DFT results

Within HSE06, zinc on the hafnium site near the interface of a-HfO₂ on a-InGaZn₄O₇ (distance to interface 2 = 1.0 Å, in a-HfO₂, O coordination number 7) (remark: one site in one model; a metastable level; not converged with the cell's size; this method missed its lab check; includes rebonding) is found to have a vertical trap level ET − EV(a-InGaZn₄O₇) for charge -1 → -2 of 3.04 eV, a reorganisation energy released in charge state -2 after vertical charge transition from -1 of 1.61 eV, a vertical trap level ET − EV(a-InGaZn₄O₇) for charge -2 → -1 of 0.29 eV, a reorganisation energy released in charge state -1 after vertical charge transition from -2 of 1.13 eV and a mass-weighted distortion ΔQ (-1/-2) of 19.4 amu^½ Å.